DFT-r2SCAN gives a (101̄0)-oriented anti-CdI2-type OTi₂ surface (12.9 Å film) a surface energy σ of 2.95 J/m². SevenNet-l3i5 (machine-learned potential) gives a (001)-oriented monoclinic Pd-Ni compound Pd₂Ni₃ surface in C2/m (16.4 Å film) a surface energy σ of 2.03 J/m².